{"compound": "PbInF₇", "space_group": "P2₁, #4", "method": "r2SCAN+rVV10", "largest principal effective mass of holes [mₑ]": 47.37, "splitting between the top two valence bands at the VBM [eV]": 0.11, "smallest vertical gap to the next band up among states near the conduction band edge [eV]": 1.64, "minimum VB1–VB2 splitting over states near the VBM [eV]": 0.00, "absolute CBM offset between spin channels [eV]": 0.00, "energy separation between the VBM and the opposite-spin valence band edge [eV]": 0.00}
{"compound": "YInF6", "space_group": "R-3", "method": "r2SCAN+rVV10", "largest principal effective mass of holes [mₑ]": 13.86, "splitting between the top two valence bands at the VBM [eV]": 0.09, "smallest vertical gap to the next band up among states near the conduction band edge [eV]": 2.73, "minimum VB1–VB2 splitting over states near the VBM [eV]": 0.00}
{"compound": "TlGaF₆", "space_group": "R3̄, #148", "method": "r2SCAN", "largest principal effective mass of holes [mₑ]": 4.87, "splitting between the top two valence bands at the VBM [eV]": 0.10, "smallest vertical gap to the next band up among states near the conduction band edge [eV]": 5.00, "minimum VB1–VB2 splitting over states near the VBM [eV]": 0.04}
{"compound": "monoclinic Pb3(PO4)2", "space_group": "C2/c", "method": "r2SCAN", "largest principal effective mass of holes [mₑ]": 3.94, "splitting between the top two valence bands at the VBM [eV]": 0.26, "smallest vertical gap to the next band up among states near the conduction band edge [eV]": 0.07, "minimum VB1–VB2 splitting over states near the VBM [eV]": 0.01, "absolute CBM offset between spin channels [eV]": 0.00, "energy separation between the VBM and the opposite-spin valence band edge [eV]": 0.00}
{"compound": "CdBeO2", "space_group": "Pna21", "method": "r2SCAN+rVV10", "largest principal effective mass of holes [mₑ]": 6.01, "splitting between the top two valence bands at the VBM [eV]": 0.00, "smallest vertical gap to the next band up among states near the conduction band edge [eV]": 3.17, "minimum VB1–VB2 splitting over states near the VBM [eV]": 0.00, "absolute CBM offset between spin channels [eV]": 0.00, "energy separation between the VBM and the opposite-spin valence band edge [eV]": 0.00}
{"compound": "HgAl₂O(BO₃)₂", "space_group": "R32, #155", "method": "r2SCAN+rVV10", "largest principal effective mass of holes [mₑ]": 9.72, "splitting between the top two valence bands at the VBM [eV]": 0.00, "smallest vertical gap to the next band up among states near the conduction band edge [eV]": 3.44, "minimum VB1–VB2 splitting over states near the VBM [eV]": 0.00}
{"compound": "PbCd₂F₆", "space_group": "P3̄1m, #162", "method": "r2SCAN+rVV10", "largest principal effective mass of holes [mₑ]": 1.39, "splitting between the top two valence bands at the VBM [eV]": 1.39, "smallest vertical gap to the next band up among states near the conduction band edge [eV]": 2.98, "minimum VB1–VB2 splitting over states near the VBM [eV]": 1.27}
{"compound": "InSnF₃", "space_group": "P3̄, #147", "method": "r2SCAN", "largest principal effective mass of holes [mₑ]": 5.46, "splitting between the top two valence bands at the VBM [eV]": 0.18, "smallest vertical gap to the next band up among states near the conduction band edge [eV]": 0.41, "minimum VB1–VB2 splitting over states near the VBM [eV]": 0.02, "absolute CBM offset between spin channels [eV]": 0.00, "energy separation between the VBM and the opposite-spin valence band edge [eV]": 0.00}
{"compound": "TlSbF₈", "space_group": "Cmmm, #65", "method": "r2SCAN", "remark": "or more", "largest principal effective mass of holes [mₑ]": 50}
{"compound": "CaIn₂O₂Cl₄", "space_group": "C2/m, #12", "method": "r2SCAN", "largest principal effective mass of holes [mₑ]": 12.79, "splitting between the top two valence bands at the VBM [eV]": 0.11, "smallest vertical gap to the next band up among states near the conduction band edge [eV]": 1.68, "minimum VB1–VB2 splitting over states near the VBM [eV]": 0.00}
{"compound": "ZrSnO₄", "space_group": "P2/c, #13", "method": "r2SCAN+rVV10", "largest principal effective mass of holes [mₑ]": 3.87, "splitting between the top two valence bands at the VBM [eV]": 0.22, "smallest vertical gap to the next band up among states near the conduction band edge [eV]": 0.32, "minimum VB1–VB2 splitting over states near the VBM [eV]": 0.00}
{"compound": "LiAsTeO6", "space_group": "P312", "method": "r2SCAN+rVV10", "largest principal effective mass of holes [mₑ]": 9.86, "splitting between the top two valence bands at the VBM [eV]": 0.55, "smallest vertical gap to the next band up among states near the conduction band edge [eV]": 2.24, "minimum VB1–VB2 splitting over states near the VBM [eV]": 0.19}
{"compound": "monoclinic GaAlO₃", "method": "r2SCAN+rVV10", "largest principal effective mass of holes [mₑ]": 6.60, "splitting between the top two valence bands at the VBM [eV]": 0.68, "smallest vertical gap to the next band up among states near the conduction band edge [eV]": 2.20, "minimum VB1–VB2 splitting over states near the VBM [eV]": 0.33}
{"compound": "SbO(AsO4)", "space_group": "Pnma", "method": "r2SCAN+rVV10", "largest principal effective mass of holes [mₑ]": 26.77, "splitting between the top two valence bands at the VBM [eV]": 0.00, "smallest vertical gap to the next band up among states near the conduction band edge [eV]": 1.93, "minimum VB1–VB2 splitting over states near the VBM [eV]": 0.00, "absolute CBM offset between spin channels [eV]": 0.00, "energy separation between the VBM and the opposite-spin valence band edge [eV]": 0.00}
{"compound": "Na₂TeBr₆", "space_group": "R3̄, #148", "method": "r2SCAN", "largest principal effective mass of holes [mₑ]": 8.22, "splitting between the top two valence bands at the VBM [eV]": 0.64, "smallest vertical gap to the next band up among states near the conduction band edge [eV]": 0.04, "minimum VB1–VB2 splitting over states near the VBM [eV]": 0.37, "absolute CBM offset between spin channels [eV]": 0.00, "energy separation between the VBM and the opposite-spin valence band edge [eV]": 0.00}
{"compound": "HgTi(AsO4)2", "space_group": "C2/m", "method": "r2SCAN+rVV10", "largest principal effective mass of holes [mₑ]": 3.86, "splitting between the top two valence bands at the VBM [eV]": 0.82, "smallest vertical gap to the next band up among states near the conduction band edge [eV]": 0.39, "minimum VB1–VB2 splitting over states near the VBM [eV]": 0.25}
{"compound": "GaTeCl", "space_group": "Pnnm", "method": "r2SCAN+rVV10", "largest principal effective mass of holes [mₑ]": 2.70, "splitting between the top two valence bands at the VBM [eV]": 0.17, "smallest vertical gap to the next band up among states near the conduction band edge [eV]": 0.00, "minimum VB1–VB2 splitting over states near the VBM [eV]": 0.00, "absolute CBM offset between spin channels [eV]": 0.00, "energy separation between the VBM and the opposite-spin valence band edge [eV]": 0.00}
{"compound": "TlSbF6", "space_group": "R-3", "method": "r2SCAN+rVV10", "largest principal effective mass of holes [mₑ]": 7.34, "splitting between the top two valence bands at the VBM [eV]": 1.79, "smallest vertical gap to the next band up among states near the conduction band edge [eV]": 2.73, "minimum VB1–VB2 splitting over states near the VBM [eV]": 1.68}
{"compound": "CaMgSn₂O₆", "space_group": "R3, #146", "method": "r2SCAN+rVV10", "largest principal effective mass of holes [mₑ]": 9.36, "splitting between the top two valence bands at the VBM [eV]": 0.26, "smallest vertical gap to the next band up among states near the conduction band edge [eV]": 3.93, "minimum VB1–VB2 splitting over states near the VBM [eV]": 0.03}
{"compound": "SrPb(BO₃)₂", "space_group": "R3̄, #148", "method": "r2SCAN+rVV10", "largest principal effective mass of holes [mₑ]": 6.63, "splitting between the top two valence bands at the VBM [eV]": 0.48, "smallest vertical gap to the next band up among states near the conduction band edge [eV]": 4.26, "minimum VB1–VB2 splitting over states near the VBM [eV]": 0.09}
{"compound": "Ga₂SnO₄Cl₂", "space_group": "C2/m, #12", "method": "r2SCAN+rVV10", "remark": "or more", "largest principal effective mass of holes [mₑ]": 50}
{"compound": "lead metagermanate", "space_group": "R3̄, #148", "method": "r2SCAN", "largest principal effective mass of holes [mₑ]": 1.42, "splitting between the top two valence bands at the VBM [eV]": 0.93, "smallest vertical gap to the next band up among states near the conduction band edge [eV]": 0.79, "minimum VB1–VB2 splitting over states near the VBM [eV]": 0.75, "absolute CBM offset between spin channels [eV]": 0.00, "energy separation between the VBM and the opposite-spin valence band edge [eV]": 0.00}